Simulation summary

crystal; system; functional; shortest Pd–Sb bond length, q = 0 [Å]; off-centre displacement of the Pd atom at charge 0 [Å]; shortest Pd–Sb bond length, q = -1 [Å]; off-centre displacement of the Pd atom at charge -1 [Å]; shortest Pd–Sb bond length, q = -2 [Å]; off-centre displacement of the Pd atom at charge -2 [Å]
gallium(III) antimonide; point defect Pd_Ga; DD-RSH-CAM; 2.55; 0.06; 2.54; 0.03; 2.54; 0.01